DFT results

[MVS] Hf4SiP in P4/mcc: density of states within about 0.4 eV of the Fermi level = 0.325 states/eV per atom
[TM] NiAl5 in I4/mcm: density of states within about 0.4 eV of the Fermi level = 0.292 states/eV per atom
[r2SCAN meta-GGA] V15Ru in Pm-3m, neutral V vacancy (site 1 of 4), 32-atom cell: density of states within about 0.4 eV of the Fermi level = 1.301 states/eV per atom
[DFT (PBEsol)] tantalum iridium silicide (TaIrSi) in Pnma, no. 62, cadmium-on-tantalum substitution (Cd(Ta)), 1 in 8: density of states within about 0.4 eV of the Fermi level = 0.390 states/eV per atom
[r2SCAN meta-GGA] strontium silver copper antimonide (SrAgCu2Sb2) in P-3m1, no. 164, potassium-on-strontium substitution (K(Sr)), 1 in 4: density of states within about 0.4 eV of the Fermi level = 0.388 states/eV per atom
[rMS-RPBEl] iron aluminum silicide (Fe5Al4Si) in P4/mmm, no. 123, neutral silicon-site vacancy (V(Si)), 40-atom cell: density of states within about 0.4 eV of the Fermi level = 0.823 states/eV per atom, spin polarisation near the Fermi level = -61.59 %, net spin moment of the cell = 14.79 μB, largest spin moment on one atom = 0.937 μB
[TM] intermetallic Co2PdNi2 in R3m, no. 160: density of states within about 0.4 eV of the Fermi level = 1.121 states/eV per atom, spin polarisation near the Fermi level = -69.06 %, largest spin moment on one atom = 1.831 μB
[r2SCAN+SOC] zirconium titanium niobium nitride (Zr2TiNb3N6) in P3m1, no. 156, neutral nitrogen-site vacancy (V(N)) (site 1 of 6), 48-atom cell: density of states within about 0.4 eV of the Fermi level = 0.364 states/eV per atom
[r2SCAN+SOC] Ta3MoAsP3 in Amm2, no. 38, neutral tantalum-site vacancy (V(Ta)) (next to 2 As and 4 P), 24-atom cell: density of states within about 0.4 eV of the Fermi level = 0.390 states/eV per atom
[DFT (PBEsol)] A15 Nb3In, lithium-on-indium substitution (Li(In)), 1 in 8: density of states within about 0.4 eV of the Fermi level = 1.309 states/eV per atom
[DFT (PBEsol)] intermetallic Mn2FeSn in F-43m, no. 216 (remark: doubtful): density of states within about 0.4 eV of the Fermi level = 0.728 states/eV per atom, spin polarisation near the Fermi level = 56.07 %, largest spin moment on one atom = 2.835 μB
[BEEF-vdW] intermetallic CaAgAl6 in P4/mmm, no. 123: density of states within about 0.4 eV of the Fermi level = 0.265 states/eV per atom